We ran ωB97M-V/SMD//B3LYP-D4 on the Si–C bond-breaking reaction of Si(OH)₃-CH₂SiH₃ (a cluster modeling SiC or SiCO) with OH⁻ in water (no further explicit waters, etchant at 1 mol/L, associative path) (remark: this method missed its lab check; the change with temperature is unreliable; with so few waters the separated reactants lie too high, so the etchant seems too reactive) and found that its maximum Gibbs energy rise from the reactants or any minimum to a later transition state at 80 °C is 83.8 kJ mol⁻¹ and its log₁₀(k_TST/s⁻¹) per bond (80 °C, [etchant] = 1 M) is 0.5.
We ran r²SCAN-D4//ωB97X-D3(BJ) on the gas-phase ion-pair dissociation e⁻ + SiH₃(SH) → SiH₂(SH)⁺ + H⁻ + e⁻ (remark: not checked against measurements) and found that its 0 K thermochemical limit for the reaction is 10.39 eV.
We ran r²SCAN on HSE06 geometries on a vacancy of Y in cubic Y2O3 in Ia-3 (charge -2, spin 1/2, on the Y site with 6 O at a mean 2.28 Å, about C1 symmetry, nucleus: O with 4 Y at 2.27 to 2.37 Å, 2.76 Å from the atom with the most spin) (remark: this charge is never the stable one; in a test radical the isotropic part was over 25% off the all-electron value) and found that its a_iso(¹⁷O) is -9.60 MHz and its anisotropic ¹⁷O hyperfine coupling constant b (A∥ = a + 2b) is -10.6 MHz.
When a cadmium dopant on a scandium site in L12 scandium trialuminide is calculated with RPBE (remark: not checked against measurements), the diagonal component of the isotropic elastic dipole tensor, P11 = P22 = P33 (positive for lattice expansion) is 3.8 eV.